Computed values

Q: What does GGA-PBEsol give for the (010) surface of Sn2BiSbSe5 [Cm] (11.7 Å film)?
A: The computed band gap is 0.55 eV.

Q: What does optPBE-vdW give for Bi incorporated on the Te sublattice (site 1 of 2) in Te2 Ti1 [P63mc] (substitution level 1/16)?
A: The substitution energy is 1.26 eV.

Task: estimate the mBEEF result for a (100)-oriented slab of Ba1 Pd1 Rh1 Sb2 (thickness ≈ 9 Å, indices referred to the ordered cell).
Answer: work function 3.97 eV

Q: What does r²SCAN give for a neutral Cu vacancy (next to 8 Cu and 4 Ni) in Co2 Cu2 Ni3 [I4mm] (vs. pure elements, 35 atoms/cell)?
A: The formation energy is 1.29 eV.